Calculated properties

Compound & Symmetry & Case & Method & Remark & E_f [eV atom⁻¹] & expt. \\
\hline
Ru2PtGa3 & Cmmm & - & r²SCAN & - & -0.50 & - \\
Y2Ag2Sn & P4/mbm & - & rev-vdW-DF2 & doubtful: it includes the strain energy of another functional's geometry & -0.49 & - \\
Li8SnGeO8 & Amm2 & - & r²SCAN+D3(BJ) & doubtful: it includes the strain energy of another functional's geometry & -2.16 & - \\
tetragonal Cu2BaP2 & P4/nmm & - & vdW-DF-cx & doubtful: it includes the strain energy of another functional's geometry & -0.59 & - \\
monoclinic In2SSe2 & C2/m & - & LDA & doubtful: it includes the strain energy of another functional's geometry & -0.49 & - \\
cubic FeMnTi2 & Fm-3m & - & r²SCAN & doubtful & -0.17 & - \\
trigonal In5AlSb6 & P31m & - & LDA & doubtful: it includes the strain energy of another functional's geometry & -0.08 & - \\
W2ReS4Se2 & Cm & sheet, 1 layer & r²SCAN+D3(BJ) & - & -0.59 & - \\
monoclinic TlLa5Se2S2 & Cm & - & PET-MAD-S 1.6 (machine-learned potential) & - & -1.96 & - \\
monoclinic Ta2TiSi5Ge & C2 & - & r²SCAN & - & -0.44 & - \\
monoclinic RbSb2 & C2/m & - & r²SCAN & - & -0.42 & - \\
tetragonal ordered ZnSn0.5Si0.5As2 & I-42m & - & PBEsol & - & -0.15 & - \\
trigonal VTiS2 & P-31m & - & PET-OMat-S (machine-learned potential) & - & -1.16 & - \\
cubic SrGeF6 & Fm-3m & - & PBEsol & - & -3.08 & - \\
monoclinic ZrAg2Sr2S5 & C2/m & - & r²SCAN & - & -1.59 & - \\
tetragonal GaZn4Zr5 & P4/mmm & - & HSE06 & doubtful: it includes the strain energy of another functional's geometry & -0.31 & - \\
hexagonal InAu & P63/mmc & - & PET-OMat-S (machine-learned potential) & - & -0.24 & InAu (phase not stated): formation enthalpy -10.8 kcal/mol, or -0.234 eV/atom (298.15 K) \\
monoclinic Pd3Ni3C2 & C2 & - & HSE06 & - & 0.14 & - \\
orthorhombic ordered In0.8Al0.2P0.6As0.4 & Imm2 & - & MACE-MPA-0 (machine-learned potential) & - & -0.29 & - \\
monoclinic ordered WAl0.5In0.5O4 & Cm & - & LDA & doubtful: it includes the strain energy of another functional's geometry & -2.53 & - \\
orthorhombic AlNbHf2 & Cmcm & - & r²SCAN+SOC & doubtful: it includes the strain energy of another functional's geometry & -0.25 & - \\
orthorhombic TiTa4C5 & Immm & - & OFR2 & doubtful: it includes the strain energy of another functional's geometry & -0.81 & - \\
rhombohedral GaPt6Ba2As & R-3m & - & HSE06 & doubtful: it includes the strain energy of another functional's geometry & -0.83 & - \\
monoclinic Mg2Ba3As4 & C2/m & - & PBEsol & - & -1.01 & - \\